Computed values

KIrF6 in R-3m
functional: DFT-LDA
calculated band-gap energy: 0.00 eV

PtNi3Al4 in I4/mmm, Cd substituting for Al, 1 in 16
functional: r²SCAN+SOC
remark: doubtful: it includes the strain energy of another functional's geometry
energy of substitution: 1.72 eV

L12 TaRh3(111) slab, 17.8 Å film
functional: N12-SX
WF: 4.78 eV

CaCu4In in F-43m, neutral indium-on-copper antisite defect, 24-atom cell, from the pure elements
functional: HSE06 hybrid DFT
remark: doubtful: it includes the strain energy of another functional's geometry
ΔEf: 0.12 eV

Hf2N2Se in Immm, (100) surface, 12.4 Å film
functional: TM
remark: doubtful: it includes the strain energy of another functional's geometry
γ_surf: 1.85 J/m^2

Mg6Ag2Ga in P-3m1, neutral Mg vacancy (next to 4 Ag and 10 Mg), 36-atom cell
functional: OFR2
mean density of states in a window of roughly ±0.4 eV centred on EF: 0.322 states/eV per atom

Sr2Ag3In6(10-10) slab in P-62m, 7.3 Å film
functional: r2SCAN meta-GGA
γ_surf: 0.76 J/m^2

ordered Zr0.8Ti0.2C(110) slab in I4/mmm, 9.2 Å film
functional: HISS
remark: doubtful: it includes the strain energy of another functional's geometry
γ_surf: 1.71 J/m^2

Nb8Fe2PdSb4 in C2
functional: r²SCAN+SOC
mean density of states in a window of roughly ±0.4 eV centred on EF: 0.711 states/eV per atom

1T-PtSe2 in P-3m1, substitutional beryllium impurity at the platinum site, 1 in 9
functional: r2SCAN meta-GGA
mean density of states in a window of roughly ±0.4 eV centred on EF: 0.234 states/eV per atom

MgTi2C in R-3m, substitutional silicon impurity at the carbon site, 1 in 7
functional: optB88-vdW
remark: doubtful: it includes the strain energy of another functional's geometry
energy of substitution: 2.83 eV

MgPb3S4 in C2/m, Ag substituting for Mg, 1 in 6
functional: DFT-LDA
remark: doubtful: it includes the strain energy of another functional's geometry
energy of substitution: 3.18 eV